Calculated properties

Formula, Symmetry, System, Functional, Remark, Heat of formation [eV per atom]
BaMg2AgSi, I4mm, -, vdW-DF2, doubtful: it includes the strain energy of another functional's geometry, -0.33
HfZr2S3Te3, P1, -, HSE06+D3(BJ), doubtful: it includes the strain energy of another functional's geometry, -1.40
Ti8Co6PdPt, P2/m, -, DFT-r2SCAN, doubtful, -0.48
WRh2, I41/amd, -, DFT-HSE06, doubtful: it includes the strain energy of another functional's geometry, -0.25
TaPtZn2, P4mm, -, DFT-r2SCAN, -, -0.36
Sn2Si5, C2/m, -, r2SCAN-L, doubtful: it includes the strain energy of another functional's geometry, 0.12
Hf2ZrTiS8, Pm, "sheet, 1 layer", r2SCAN+D3(BJ), -, -1.72
Mg10Ag12CdPb, C2/m, -, SG4, doubtful: it includes the strain energy of another functional's geometry, -0.19